Task: estimate the PET-OMat-S (machine-learned potential) result for TiCuAl [P3m1].
Answer: formation energy from the elements -0.09 eV atom⁻¹